Calculated properties

At the PET-OMat-S (machine-learned potential) level, CoPdNi2 (space group C2/m) (+2% uniaxial strain along [100]) shows a strain energy per atom of 3.621 meV/atom and a tension-positive uniaxial stress of 4.761 GPa.
At the DFT-PBEsol level, RuNiIrSi6 (space group Imm2) shows a calculated band gap of 0.00 eV.